Task: estimate the r2SCAN result for Hf4RhCu [No. 123].
Answer: ΔEf -0.4 eV/atom

Q: What does PET-MAD-S 1.6 (machine-learned potential) give for Cu3GeN [No. 221]?
A: The ΔEf is 0.4 eV/atom.

Task: estimate the HSE06 result for HfZr2 [No. 189] (remark: doubtful: it includes the strain energy of another functional's geometry).
Answer: ΔEf 0.0 eV/atom

Q: What does PET-OMAD-S (machine-learned potential) give for In2BAlAs4 [No. 160]?
A: The ΔEf is 0.0 eV/atom.